DFT results

Q: What does PBEsol+DMFT give for TaRu3(0001) surface in P6_3/mmc (4.3 Å thick film)?
A: The maximum long-time d-shell magnetic moment in the paramagnetic phase is 0.154 μ_B, the largest unscreened (instantaneous) d-shell local moment is 1.574 μ_B and the mass enhancement m*/m is 1.156.

Task: estimate the PBEsol+DMFT result for Co substituting for Pt in LaPtCu4 in P-6m2 (1 in 6).
Answer: maximum long-time d-shell magnetic moment in the paramagnetic phase 0.423 μ_B and largest unscreened (instantaneous) d-shell local moment 1.481 μ_B

Q: What does PBEsol+DMFT give for Ti substituting for Nb (site 2 of 2) in MnNb2S4Se2 in P3m1 (1 in 8) (remark: not the ground state)?
A: The maximum long-time d-shell magnetic moment in the paramagnetic phase is 2.870 μ_B and the largest unscreened (instantaneous) d-shell local moment is 3.180 μ_B.

Task: estimate the PBEsol+DMFT result for Se substituting for S (site 1 of 3) in MoSTe in P3m1 (1 in 12).
Answer: maximum long-time d-shell magnetic moment in the paramagnetic phase 0.041 μ_B and largest unscreened (instantaneous) d-shell local moment 1.771 μ_B

Task: estimate the PBEsol+DMFT result for TaPd2(010) surface in Immm (5.8 Å thick film).
Answer: maximum long-time d-shell magnetic moment in the paramagnetic phase 0.025 μ_B, largest unscreened (instantaneous) d-shell local moment 0.837 μ_B and mass enhancement m*/m 1.017

Q: What does PBEsol+DMFT give for RhNiCu2 in I-4m2?
A: The maximum long-time d-shell magnetic moment in the paramagnetic phase is 0.310 μ_B, the largest unscreened (instantaneous) d-shell local moment is 1.161 μ_B and the mass enhancement m*/m is 1.610.

Q: What does PBEsol+DMFT give for P_Te in Cd4MnSe4Te in I-4 (1 out of 4)?
A: The maximum long-time d-shell magnetic moment in the paramagnetic phase is 4.768 μ_B and the largest unscreened (instantaneous) d-shell local moment is 4.794 μ_B.

Q: What does PBEsol+DMFT give for Va_Se⁰ (6-fold site) in Ag3Mn3VSe8 in R-3m (30 atoms/cell)?
A: The maximum long-time d-shell magnetic moment in the paramagnetic phase is 4.155 μ_B and the largest unscreened (instantaneous) d-shell local moment is 4.239 μ_B.

Task: estimate the PBEsol+DMFT result for MnAu2Ag6(001) surface in C2/m (12.1 Å thick film).
Answer: maximum long-time d-shell magnetic moment in the paramagnetic phase 3.878 μ_B and largest unscreened (instantaneous) d-shell local moment 3.945 μ_B

Q: What does PBEsol+DMFT give for O_N (next to 3 Hf and 3 Ti) in HfZrTi2N4 in R-3m (25% O-doped)?
A: The maximum long-time d-shell magnetic moment in the paramagnetic phase is 0.189 μ_B and the largest unscreened (instantaneous) d-shell local moment is 1.479 μ_B.

Q: What does PBEsol+DMFT give for the (110) surface of TiMnIrGe in F-43m (6.3 Å film)?
A: The maximum long-time d-shell magnetic moment in the paramagnetic phase is 3.028 μ_B and the largest unscreened (instantaneous) d-shell local moment is 3.295 μ_B.

Q: What does PBEsol+DMFT give for DyRh2Si2 in I4/mmm?
A: The maximum long-time d-shell magnetic moment in the paramagnetic phase is 0.024 μ_B, the largest unscreened (instantaneous) d-shell local moment is 1.179 μ_B and the mass enhancement m*/m is 1.042.

Task: estimate the PBEsol+DMFT result for P substituting for C (next to 3 Nb, 1 Ta and 2 Ti) in TiNb4TaC6 in P1 (1 in 18).
Answer: maximum long-time d-shell magnetic moment in the paramagnetic phase 0.084 μ_B and largest unscreened (instantaneous) d-shell local moment 1.667 μ_B

Q: What does PBEsol+DMFT give for YTi2Al4(100) surface in I4/mmm (6.8 Å thick film)?
A: The maximum long-time d-shell magnetic moment in the paramagnetic phase is 0.350 μ_B, the largest unscreened (instantaneous) d-shell local moment is 1.697 μ_B and the mass enhancement m*/m is 1.178.

Q: What does PBEsol+DMFT give for Ti_Fe in full-Heusler FeCo2Ge (1 out of 8)?
A: The maximum long-time d-shell magnetic moment in the paramagnetic phase is 2.585 μ_B and the largest unscreened (instantaneous) d-shell local moment is 2.769 μ_B.

Q: What does PBEsol+DMFT give for Zn substituting for Mn in Sr3MnN3 in Cmcm (1 in 4)?
A: The maximum long-time d-shell magnetic moment in the paramagnetic phase is 2.066 μ_B and the largest unscreened (instantaneous) d-shell local moment is 2.490 μ_B.

Q: What does PBEsol+DMFT give for LiFeSn2O6(001) surface in C2/c (11.0 Å thick film) (remark: not the ground state)?
A: The maximum long-time d-shell magnetic moment in the paramagnetic phase is 4.735 μ_B and the largest unscreened (instantaneous) d-shell local moment is 4.760 μ_B.

Task: estimate the PBEsol+DMFT result for S_i⁰ in CoS2O6F2 in P-3 (33 atoms/cell).
Answer: maximum long-time d-shell magnetic moment in the paramagnetic phase 2.874 μ_B and largest unscreened (instantaneous) d-shell local moment 2.897 μ_B

Task: estimate the PBEsol+DMFT result for MnFe6Al5 in Cmmm.
Answer: maximum long-time d-shell magnetic moment in the paramagnetic phase 2.304 μ_B, largest unscreened (instantaneous) d-shell local moment 2.784 μ_B and mass enhancement m*/m 2.386

Q: What does PBEsol+DMFT give for FeIr5In4 in P4/mmm?
A: The maximum long-time d-shell magnetic moment in the paramagnetic phase is 2.639 μ_B and the largest unscreened (instantaneous) d-shell local moment is 2.832 μ_B.

Q: What does PBEsol+DMFT give for ScRuPtSn in I-4m2?
A: The maximum long-time d-shell magnetic moment in the paramagnetic phase is 0.058 μ_B, the largest unscreened (instantaneous) d-shell local moment is 1.426 μ_B and the mass enhancement m*/m is 1.084.

Q: What does PBEsol+DMFT give for Nb substituting for In (site 1 of 2) in InSb-IV in Cmcm (1 in 12)?
A: The maximum long-time d-shell magnetic moment in the paramagnetic phase is 0.882 μ_B and the largest unscreened (instantaneous) d-shell local moment is 1.983 μ_B.

Q: What does PBEsol+DMFT give for the (100) surface of LaNi2SnP in P4/nmm (4.3 Å film)?
A: The maximum long-time d-shell magnetic moment in the paramagnetic phase is 0.098 μ_B, the largest unscreened (instantaneous) d-shell local moment is 1.024 μ_B and the mass enhancement m*/m is 1.224.

Task: estimate the PBEsol+DMFT result for Ni_Co (next to 12 Co) in Co3Zn in P-6m2 (16.7% Ni-doped).
Answer: maximum long-time d-shell magnetic moment in the paramagnetic phase 0.874 μ_B and largest unscreened (instantaneous) d-shell local moment 1.612 μ_B

Q: What does PBEsol+DMFT give for Ba2CoN2(010) surface in C2/m (5.6 Å thick film)?
A: The maximum long-time d-shell magnetic moment in the paramagnetic phase is 1.388 μ_B, the largest unscreened (instantaneous) d-shell local moment is 1.929 μ_B and the mass enhancement m*/m is 2.863.

Task: estimate the PBEsol+DMFT result for a neutral Ta-on-Co antisite in TaRhCoZn in F-43m (32-atom cell).
Answer: maximum long-time d-shell magnetic moment in the paramagnetic phase 0.480 μ_B and largest unscreened (instantaneous) d-shell local moment 1.466 μ_B

Q: What does PBEsol+DMFT give for Co2NiAl(100) surface in I-4m2 (5.4 Å thick film)?
A: The maximum long-time d-shell magnetic moment in the paramagnetic phase is 1.361 μ_B, the largest unscreened (instantaneous) d-shell local moment is 1.761 μ_B and the mass enhancement m*/m is 2.923.

Q: What does PBEsol+DMFT give for TiW3(110) surface in Fm-3m (4.4 Å thick film)?
A: The maximum long-time d-shell magnetic moment in the paramagnetic phase is 0.144 μ_B, the largest unscreened (instantaneous) d-shell local moment is 1.594 μ_B and the mass enhancement m*/m is 1.054.

Q: What does PBEsol+DMFT give for a two-dimensional structure of Ni5AsTe2 in I4/mmm (3 monolayers)?
A: The maximum long-time d-shell magnetic moment in the paramagnetic phase is 0.099 μ_B, the largest unscreened (instantaneous) d-shell local moment is 0.996 μ_B and the mass enhancement m*/m is 1.389.

Q: What does PBEsol+DMFT give for a two-dimensional structure of VTe5 in Cmcm (2 monolayers)?
A: The maximum long-time d-shell magnetic moment in the paramagnetic phase is 1.457 μ_B and the largest unscreened (instantaneous) d-shell local moment is 2.171 μ_B.

Q: What does PBEsol+DMFT give for RuP3 in P-1?
A: The maximum long-time d-shell magnetic moment in the paramagnetic phase is 0.009 μ_B and the largest unscreened (instantaneous) d-shell local moment is 1.392 μ_B.

Q: What does PBEsol+DMFT give for a neutral Co-on-Ni antisite in Mo2CoNi in P4/mmm (32-atom cell)?
A: The maximum long-time d-shell magnetic moment in the paramagnetic phase is 0.381 μ_B and the largest unscreened (instantaneous) d-shell local moment is 1.759 μ_B.